Calculated properties

## PdPt3Ge4 (Pm)
DFT-PBE results
remark: doubtful: it includes the strain energy of another functional's geometry
ΔH_mix relative to PtGe (Pnma) and PdGe (Pnma): -8.199 meV/atom

## Pd3PtGe4 (Pm)
WC results
remark: doubtful: it includes the strain energy of another functional's geometry
ΔH_mix relative to PtGe (Pnma) and PdGe (Pnma): -7.663 meV/atom